First-principles data

Calculations on α-quartz SiO2(0001) with 9.7 F per nm², after adsorbing 1.4 HF per nm² (1.44 nm² cell) with r2SCAN+rVV10 (remark: a rebuilt layer, which a real surface needn't reach; from a provisional projection) yield a mean F-Si ICOHP (added F bonded to 1 Si) of -9.19 eV and a mean F-Si bond order ICOBI (added F bonded to 1 Si) of 0.68.